First-principles data

formula; case; theory; remark; principal ¹¹B hyperfine value (smallest in size) [MHz]; principal ¹¹B hyperfine value (middle in size) [MHz]; principal ¹¹B hyperfine value (largest in size) [MHz]; core-polarization part of the isotropic ¹¹B hyperfine coupling [MHz]
c-BN; carbon-on-boron substitution adjacent to an oxygen-on-nitrogen substitution, charge +1, spin 1/2, about C3v symmetry, nucleus: B with 4 N at 1.55 to 1.60 Å, 2.57 Å from the atom with the most spin, mean of 6 alike; HSE06; in a test radical the isotropic part was over 25% off the all-electron value; 3.99; 4.70; 8.51; -0.70